DFT results

Formula & System & Functional & nbb,broken per simulation cell \\
\hline
HBr/GaN(10-10) (4.1 molecules nm⁻² adsorbed on the clean surface) & 0.99 nm² slab cell & r2SCAN+rVV10 & 0 \\